[DFT (r2SCAN)] V₄SeS₃ [Pmm2, no. 25]: formation energy = -1.2 eV/atom
[DFT (r2SCAN)] Ag2BiCu2Pd2O8 [Fmmm]: magnetic moment = 0.2 μB/atom
[hybrid DFT (HSE06)] Tl₂AuNbO₄ [Cm, no. 8]: theoretical least direct gap = 2.68 eV
[r2SCAN+rVV10] jeppeite (K₂Ti₆O₁₃): formation energy = -3.2 eV/atom
[r2SCAN+rVV10] Mg3Cd3Mn2Te8 [Pmn21]: density = 4.77 g/cm³, energy above competing phases = 32 meV/atom, cohesive energy = 2.96 eV/atom
[DFT (PBE)] U₃HfSb₅ [P6₃/mcm, no. 193]: volume = 25 Å³/atom
[DFT (r2SCAN)] ScHf2B5C [Amm2]: volume = 10 Å³/atom
[PBEsol+DMFT at 600 K] KNiMn₃O₈ [R3̄m, no. 166], double counting: following, kelvin: 600: magnetic ions' share of the states at the poorer edge of that gap = 0.0 %
[r2SCAN+rVV10] KAg₂TaS₄ [I4̄2m, no. 121]: volume = 24 Å³/atom
[r2SCAN+U+rVV10] MnBrCl [Pmn2₁, no. 31]: density = 3.92 g/cm³, energy above competing phases = 31 meV/atom
[DFT (r2SCAN)] Co₅Pd₄H [I4/mmm, no. 139]: largest atomic moment = 2.14 μB, magnetisation = 1.06 T, size of the spin polarisation at Fermi level = 53 %, lead of parallel spins over the best other order = 71 meV per magnetic atom
[HSE06+D3] MgBrCl [P2/m, no. 10]: theoretical band gap = 6.3 eV
[hybrid DFT (HSE06)] CsAu₂As [Pnma, no. 62]: theoretical band gap = 0.0 eV
[DFT (PBE)] V₅C₄P [P6₃/mmc, no. 194], non-spin-polarized: volume = 10 Å³/atom
[hybrid DFT (HSE06)] NaPO₃ [C2/c, no. 15]: theoretical band gap = 7.2 eV
[HSE06+D3] NaAuCO3 [Cmmm]: theoretical band gap = 1.5 eV